First-principles data

When amorphous (Ta2O5)0.433(HfO2)0.425(Al2O3)0.142 is calculated with r²SCAN+rVV10 (remark: a learned potential made the glass), the minimum thermal conductivity κ_min at 300 K from the Cahill model is 0.85 W m⁻¹ K⁻¹, the Cahill–Pohl κ_min in the high-temperature limit is 0.93 W m⁻¹ K⁻¹, the longitudinal acoustic velocity is 4.35 km s⁻¹ and the transverse speed of sound is 2.41 km s⁻¹.
When amorphous (HfO2)0.71(Ta2O5)0.219(Y2O3)0.071 is calculated with r²SCAN+rVV10 (remark: a learned potential made the glass), the minimum thermal conductivity κ_min at 300 K from the Cahill model is 0.90 W m⁻¹ K⁻¹, the Cahill–Pohl κ_min in the high-temperature limit is 0.99 W m⁻¹ K⁻¹, the longitudinal acoustic velocity is 4.72 km s⁻¹ and the transverse speed of sound is 2.48 km s⁻¹.